## GaSb (gallium(III) antimonide) in #216, (111) intrinsic stacking fault, 3% tensile strain normal to the plane, including the work done against the constant normal stress, periodic repeat of 51 Å
HSE06 on r2SCAN geometries results
remark: not checked against measurements
computed band gap of the unfaulted crystal: 0.446 eV